DFT results

We ran an independent-particle absorption spectrum (r2SCAN, shifted to HSE06's gap) on SrSb4Te6I2 [C2221] and found that its long-wavelength birefringence in the independent-particle approximation is 0.209, its variation of the optical absorption onset with polarisation is 0.30 eV, its index of refraction n(λ → ∞) at the independent-particle level is 3.63, its ε∞ (IPA) is 13.17, its theoretical maximum solar cell efficiency for a film 50 nm thick is 21.4 % and its theoretical blueshift of the optical absorption onset from the electronic band gap is 0.18 eV. We ran r2SCAN with independent particles and HSE06's gap, at long wavelengths on Ti4Cu12SiO16 [I23] and found that its long-wavelength birefringence in the independent-particle approximation is 0.000 and its index of refraction n(λ → ∞) at the independent-particle level is 1.85. We ran r2SCAN with independent particles and HSE06's gap, at long wavelengths on PdSr2O3 [Immm] and found that its long-wavelength birefringence in the independent-particle approximation is 0.196 and its index of refraction n(λ → ∞) at the independent-particle level is 2.14. When NbTaHg2O6 [P1] is calculated with r2SCAN with independent particles and HSE06's gap, at long wavelengths, the long-wavelength birefringence in the independent-particle approximation is 0.350 and the index of refraction n(λ → ∞) at the independent-particle level is 2.08.